Simulation summary

compound  system  method  Pt 6s character of the added electron's orbital in the geometry-optimised anion [%]  O 2p character of the added electron's orbital in the geometry-optimised anion [%]  portion of the geometry-optimised anion's extra-electron orbital falling outside the shells occupied in the free atoms [%]  rms radius of the added electron's orbital at the anion equilibrium geometry [Å]
gaseous Pt(acac)  name: (acetylacetonato)platinum  ωB97M-V//ωB97X-D3(BJ)  78  5  12  2.0